DFT results

Crystal  Case  Method  Remark  Overall reaction energy per atom removed [eV]
α-AlF3(01-12) with one added AlF3 unit  reaction Al* + 3 F* + 3 Zn(C2H5)2(g) → Al(C2H5)3(g) + 3 ZnF(C2H5)(g) at the added Al atom (originally bonded to 5 F), 1.92 nm² cell  rev-vdW-DF2//r²SCAN+rVV10  r2SCAN+rVV10 missed its lab check on which materials etch  5.04
β-ZrF4(100) carrying one extra ZrF4 formula unit  reaction Zr* + 4 F* + 2 Sn(acac)2(g) → ZrF2(acac)2(g) + 2 SnF(acac)(g) at the added Zr atom (originally bonded to 6 F), 1.54 nm² cell  r²SCAN+rVV10  this method missed its lab check on which materials etch  1.15
amorphous Al2O3 with 7.2 F/nm²  reaction Al* + 3 F* + 2 HCOOH(g) → Al vacancy + AlF(HCOO)2(g) + 2 HF(g) at a top Al atom (originally bonded to 2 O and 2 F), 1.11 nm² cell  rev-vdW-DF2//r²SCAN+rVV10  r2SCAN+rVV10 missed its lab check on which materials etch; one patch of a glass that a learned potential made; the surface is metastable, as it has a lower form  2.68